Simulation summary

Task: estimate the PBEsol+DMFT result for the neutral Ga_Cr defect in MgCrGaS4 (Imma) (28-atom cell).
Answer: maximum long-time d-shell magnetic moment in the paramagnetic phase 3.139 μ_B and maximum instantaneous local moment of a d shell 3.344 μ_B

Task: estimate the MACE-MPA-0 (machine-learned potential) result for the Ga_Ge defect in Mn2Ge (P63/mmc) (1 in 12).
Answer: substitution energy E_sub 0.13 eV